Task: estimate the HSE06 result for Ag1 Cl4 Cs2 in P2₁/m, No. 11.
Answer: theoretical direct band gap 1.60 eV, mass per unit volume 3.16 g cm⁻³ and energy above the lowest-energy combination of other phases 84 meV/atom

Q: What does r2SCAN+U give for Fe1 Li1 O2 in P6₃mc, No. 186?
A: The theoretical direct band gap is 1.75 eV.

Task: estimate the r2SCANh result for Cr1 F2 in Pbam, No. 55.
Answer: theoretical direct band gap 3.78 eV and mass per unit volume 3.72 g cm⁻³
Measurements on Cr1 F2 (P21/c) find a density of 3.79 g/cm³ (298 K).

Q: What does PBE give for antifluorite Rb₂Se in Fm-3m, No. 225?
A: The theoretical direct band gap is 2.07 eV.